First-principles data

PBEsol predicts that Zn6S5Se [P3m1] (-1% biaxial strain in the (0001) plane) has a strain along the (0001) plane normal of 0.688 %. PBEsol gives Zr3Mo2N5 [R-3m] (-1% biaxial strain in the (0001) plane) a strain along the (0001) plane normal of 1.067 %. PBEsol predicts that theta-tantalum mononitride (-2% biaxial strain in the (0001) plane) has a strain along the (0001) plane normal of 0.802 %. PBEsol gives LiVF3 [R-3] (-0.5% biaxial strain in the (0001) plane) a strain along the (0001) plane normal of 0.414 %. r²SCAN predicts that KCaCO3F [P-6m2] (+1% biaxial strain in the (0001) plane) has a strain along the (0001) plane normal of -0.452 %. PBEsol gives WMoN2 [P63/mmc] (+1.6% biaxial strain in the (0001) plane) a strain along the (0001) plane normal of -0.950 %. LDA gives ordered Cd0.5Zn0.5Se [R3m] (-1% biaxial strain in the (0001) plane) a strain along the (0001) plane normal of 0.778 %. rev-vdW-DF2 gives WVSeTe3 [P3m1] (-1.2% biaxial strain in the (0001) plane) a strain along the (0001) plane normal of 0.671 %. r²SCAN gives Ag3Ni2In [P-6m2] (-1% biaxial strain in the (0001) plane) a strain along the (0001) plane normal of 0.800 %. r²SCAN predicts that WNbCSi [R3m] (+2.4% biaxial strain in the (0001) plane) has a strain along the (0001) plane normal of -3.063 %. PBE predicts that ordered Cd0.5Zn0.5Te [P3m1] (-0.8% biaxial strain in the (0001) plane) has a strain along the (0001) plane normal of 0.494 %. PBEsol gives MnFe2 [P-3m1] (-3% biaxial strain in the (0001) plane) a strain along the (0001) plane normal of 2.013 %. r²SCAN+D3(BJ) predicts that ordered Ga0.625Al0.375Se [P3m1] (-1% biaxial strain in the (0001) plane) has a strain along the (0001) plane normal of 0.530 %. PBE+D3(BJ) gives ordered MoS0.25Se1.75 [P3m1] (-0.5% biaxial strain in the (0001) plane) a strain along the (0001) plane normal of 0.204 %. PBE predicts that InGaAsSb [P3m1] (-0.5% biaxial strain in the (0001) plane) has a strain along the (0001) plane normal of 0.232 %. rev-vdW-DF2 predicts that CoNbSe4 [P-6m2] (-0.5% biaxial strain in the (0001) plane) has a strain along the (0001) plane normal of 0.381 %. PBE gives Al4HfZrC5 [R3m] (-0.8% biaxial strain in the (0001) plane) a strain along the (0001) plane normal of 0.337 %. PBE+D3(BJ) predicts that CdI2-type MgI2 [P-3m1] (+1.2% biaxial strain in the (0001) plane) has a strain along the (0001) plane normal of -0.683 %. PBE predicts that Mg2Cd2Se3Te [P3m1] (+2.4% biaxial strain in the (0001) plane) has a strain along the (0001) plane normal of -1.998 %. PBE gives CdAl2HfO6 [P-3m1] (+3% biaxial strain in the (0001) plane) a strain along the (0001) plane normal of -2.689 %. PBE+D3(BJ) gives SnReS3Se [P3m1] (-0.75% biaxial strain in the (0001) plane) a strain along the (0001) plane normal of 0.392 %. PBE gives ScCu2GaO4 [P-3m1] (-1.5% biaxial strain in the (0001) plane) a strain along the (0001) plane normal of 0.714 %. PBE gives ordered NiGe0.25Si0.75 [R3] (+1% biaxial strain in the (0001) plane) a strain along the (0001) plane normal of -1.087 %. PBEsol gives CaCu5-type lanthanum pentanickel (+0.5% biaxial strain in the (0001) plane) a strain along the (0001) plane normal of -0.375 %.